We ran MACE-MPA-0 (machine-learned potential) on Al9In2GeAs2Sb10 (Cm) (two solute atoms far from each other) and found that its interaction energy of the pair (negative for attraction) is 0.113 eV.

We ran SG4 on Ti3Sb (Pm-3m) and found that its density of states within about 0.2 eV of the Fermi level is 1.448 states/eV per atom and its mean Fermi velocity is 2.342 10⁵ m/s.

When ordered PtS0.75Se1.25 (Pm) is calculated with rVV10, the density of states within about 0.4 eV of the Fermi level is 0.230 states/eV per atom.

When an As substitutional on Te (next to 4 Cd) in ordered Cd0.75Hg0.25Te (Amm2) (1/16 substitution) is calculated with PET-OMat-S+D3(BJ) (machine-learned potential), the substitution energy is 1.13 eV.

When Ir4Ru5 (I4/mmm) is calculated with r2SCAN, the lattice constant a is 8.081 Å, the lattice constant c is 3.809 Å, the density is 17.01 g/cm³, the mean distance to the nearest neighbour is 2.671 Å and the shortest distance between two atoms is 2.665 Å.

When an Ag substitutional on Al (next to 10 Al and 2 Mo) in Al5Mo (C2/c) (1/30 substitution) is calculated with PBEsol+DMFT, the largest lasting moment of a d shell in the paramagnet is 0.085 μB and the largest instantaneous moment of a d shell is 1.729 μB.

We ran PBEsol on a (100) film of Ca2MgPt2 (about 9 Å thick) and found that its work function is 3.30 eV.

When AlInSr3Si2 (Imm2) is calculated with r²SCAN+SOC (remark: doubtful: it includes the strain energy of another functional's geometry), the formation energy is -0.50 eV per atom.

When the (100) AlZnNO surface (Pca21) (film 13.7 angstroms in thickness) is calculated with r²SCAN+D3(BJ)-ATM, the surface energy is 1.90 J/m².

We ran r2SCAN on Ga3AlCu4O8 (C2/m) and found that its volume is 10.7 Å³ per atom.

When neutral Fe on the Co site (8-fold site) in AlCoFe (P3m1) (36-atom cell, chemical potentials of the pure elements) is calculated with PET-OMat-S (machine-learned potential), the formation energy is 0.47 eV.

We ran PBEsol on the (010) surface of Ta3Mo2Rh (Cmmm) (6.7 Å film) and found that its work function is 4.77 eV.

We ran PBEsol on NaSbSe2 (C2/m) and found that its calculated band gap is 0.58 eV. When NaSbSe2 (Fm-3m) is measured, the band gap is 1.3 eV (298 K, approximate).

We ran r2SCAN on the (001) facet of lanthanum scandium oxide (LaScO3) (P21/m) (film 19.2 angstroms in thickness) and found that its electron affinity is 1.56 eV.

We ran vdW-DF-C09 on Zr2CaSrO6 (I-42m) (remark: doubtful: it includes the strain energy of another functional's geometry) and found that its energy of mixing from SrZrO3 and CaZrO3 in the I4/mcm structure is -1.349 meV/atom.

We ran r2SCAN on the (110) InAuZr surface (F-43m) (film 6.8 angstroms in thickness) and found that its surface energy is 1.76 J/m².